Within r2SCAN molecular dynamics, the recoil ejection of In from the surface of non-crystalline InGaZnO4 with OH, in reconstructed form (kick along the outward normal to the In atom, which has 6 In-O bonds to the surface and lies 2.19 Å below the highest atom, 1.16 nm² cell at 0 K) (remark: not checked against measurements; may be off, as the trajectory didn't conserve energy well; a learned potential made the glass) is found to have an estimated residual outward kinetic energy of In(OH)3 after escape, for a recoil energy of 10.3 eV of 0.18 eV.